Calculations on SnP2Se3S3 (R3) with r2SCAN+rVV10 yield an isochoric specific heat at 298 K of 0.384 J/(g K).

Calculations on Na2TiO3 (C2/c) (at 300 K) with r²SCAN yield a lattice thermal conductivity of 7.6 W/(m K), an isotopically pure lattice thermal conductivity of 7.6 W/(m K), a lattice thermal conductivity in 100 nm grains of 5.4 W/(m K), a lattice thermal diffusivity of 3.1 mm²/s, an isochoric heat capacity of 2.45 MJ/(m³ K) and a heat capacity weighted anharmonic linewidth percent of frequency of 2.1.

With r2SCAN with spin–orbit coupling, we obtain for electrons in Sr2BiGaO6 (I4/m) (remark: The undoped crystal's own electrons and holes change the coefficient by 10 μV/K or more up to 10¹⁸ per cm³ at 900 K, and the second set's often at heavier doping and lower temperature too. Those values hang on the gap, and on giving electrons and holes the same relaxation time. r2SCAN usually makes a gap too narrow. HSE06 gives these bands a gap of 1.80 eV) a Seebeck coefficient at 300 K (doping 1e+18 per cm³) of -355 μV/K, a Seebeck coefficient at 300 K (doping 1e+19 per cm³) of -170 μV/K and a Seebeck coefficient at 300 K (doping 1e+20 per cm³) of -50 μV/K.

With r2SCAN with spin–orbit coupling, we obtain for Ag4Hg3Sn2Se9 (P1) (remark: The undoped crystal's own electrons and holes change the coefficient by 10 μV/K or more up to 10¹⁸ per cm³ at 600 K and up to 10¹⁹ at 900 K, and the second set's often at heavier doping and lower temperature too. Those values, of which some even have their sign reversed, hang on the gap, and on giving electrons and holes the same relaxation time. r2SCAN usually makes a gap too narrow. HSE06 gives these bands a gap of 0.95 eV) a undoped conductivity over relaxation time (best conducting, 300 K) of 8.3e-05 ×10¹⁸ per Ω m s, a undoped conductivity over relaxation time (best conducting, 600 K) of 0.036 ×10¹⁸ per Ω m s, a undoped conductivity over relaxation time (best conducting, 900 K) of 0.34 ×10¹⁸ per Ω m s, a undoped conductivity over relaxation time (second, 300 K) of 6.8e-05 ×10¹⁸ per Ω m s, a undoped conductivity over relaxation time (second, 600 K) of 0.034 ×10¹⁸ per Ω m s and a undoped conductivity over relaxation time (second, 900 K) of 0.34 ×10¹⁸ per Ω m s.